Calculated properties

At the r²SCAN+rVV10 level, the band of the bend of OH bonded to Si (one mode per cell) at the reacting site after the step O-H* + O-SiMe2(NMe2)* → (O)2SiMe2* + HNMe2 (earlier: SiMe2(NMe2)2 binds at O-H and loses NMe2 as HNMe2) on a-SiO₂ terminated by OH at an areal density of 4.1 nm⁻² (1.5 nm² cell) (remark: such values missed their lab check in r2SCAN+rVV10; one small patch, and a learned potential made the glass; the product may have lower forms) shows a harmonic wavenumber of 849 cm-1.

According to DFT (PBEsol), the band of the Si-H stretch of SiH3 bonded to O (the 3rd highest in wavenumber of 3 such; one mode per cell) at the reacting site before the step O-SiH3* + H2O → O-SiH2(OH)* + H2 (earlier: SiH3(NiPr2) binds at O-H and loses NiPr2 as HNiPr2) on a-InGaZnO₄ terminated by OH at an areal density of 6.9 nm⁻² (1.2 nm² cell) (remark: such values missed their lab check in r2SCAN+rVV10; one small patch, and a learned potential made the glass) has a harmonic wavenumber of 2040 cm-1.